Q: What does SevenNet-l3i5+D3(BJ) (machine-learned potential) give for Pb2CdI6 [P3m1]?
A: The heat of formation is -0.89 eV per atom.